First-principles data

DFT (r2SCAN) run on trigonal Ba3TaTi2O9 (P-3m1) finished: electronic DOS in a window of about ±0.4 eV centered on the Fermi energy = 0.226 states/eV per atom
mBEEF run on TaW3Se6Te2 (P-6m2) (remark: doubtful: the average over energy may be far from the value at the Fermi level itself, and can even change the other way) finished: electronic DOS in a window of about ±0.4 eV centered on the Fermi energy = 0.249 states/eV per atom
DFT-PBEsol run on HfZrB (C2/m) finished: electronic DOS in a window of about ±0.4 eV centered on the Fermi energy = 0.596 states/eV per atom, energy relative to the ordered P2/m structure = 0.075 meV atom⁻¹
DFT (r2SCAN) run on Cd3Zn3SeTe5 (P2/m), at 6 GPa finished: electronic DOS in a window of about ±0.4 eV centered on the Fermi energy = 0.324 states/eV per atom